According to HSE06 band edges on the r2SCAN+rVV10 line-up, (0001)-oriented wurtzite Al$_{0.67}$Sc$_{0.33}$N between short-circuited titanium-terminated TiN(111) electrodes (8 cation layers, zigzag-chain ordered alloy, rock-salt TiN lattice-matched to the film, abrupt monodomain, interfacial electrode metal plane at the top interface substituted by W, polarization directed toward the top interface) (remark: this method missed its lab check; the electrode is strained by up to 5.6%; an electrode reconstructed) has a Φ$_n$ (P pointing away from the interface) of 1.03 eV, an n-type Schottky barrier with polarisation pointing towards the interface of 1.79 eV, a p-type SBH (polarization away from the interface) of 3.24 eV and a p-type SBH (polarization into the interface) of 2.48 eV.
According to TASK on r2SCAN+rVV10 geometries, ferroelectric orthorhombic (Pca2_1) Hf$_{0.5}$Zr$_{0.5}$O$_2$(111) sandwiched between short-circuited Ir(111) electrodes (6 cation planes thick, ordered alloy, fcc Ir strained to fit the film, abrupt single-domain model, polarization counted from cubic fluorite, with 1/2 O removed and 1/2 F added for each outermost cation at its top interface, polarized toward the top interface) (remark: the same calculation in HSE06 missed its lab check) has a Φ$_n$ (P pointing away from the interface) of 2.50 eV, an n-type Schottky barrier with polarisation pointing towards the interface of 2.46 eV, a p-type SBH (polarization away from the interface) of 2.79 eV and a p-type SBH (polarization into the interface) of 2.83 eV.
According to TASK on r2SCAN+rVV10 geometries, a polar Pca2_1 Hf$_{0.5}$Zr$_{0.5}$O$_2$(001) slab between the Ti faces of two TiN(111) electrodes shorted together (ordered alloy slab spanning 8 cation planes, NaCl-structure TiN constrained to the film's in-plane lattice, one domain, abrupt interfaces, 1/2 extra nitrogen per outermost cation at the top interface, P referenced to cubic fluorite and pointing away from that interface) (remark: the same calculation in HSE06 missed its lab check; the film became distorted at an interface) has an n-type Schottky barrier with polarisation pointing towards the interface of 0.50 eV.
According to PBEsol with a finer k-mesh on r2SCAN+rVV10 geometries, the short-circuited Rh/PbTiO$_3$/Rh heterostructure (tetragonal P4mm film, all layers (001)-oriented) (16-cation-plane film, TiO$_2$-terminated at the bottom and PbO-terminated at the top, Rh (fcc) strained to the film in-plane lattice, sharp interfaces, single domain, polarization down, away from the top electrode) (remark: the same calculation in HSE06 missed its lab check; carriers spilled into the film in r2SCAN+rVV10, so barriers and fields reflect a pinned band edge, not the interface) has a Φ$_n$ (P pointing away from the interface) of 0.77 eV, an n-type Schottky barrier with polarisation pointing towards the interface of -0.31 eV, a p-type SBH (polarization away from the interface) of 0.86 eV and a p-type SBH (polarization into the interface) of 1.94 eV.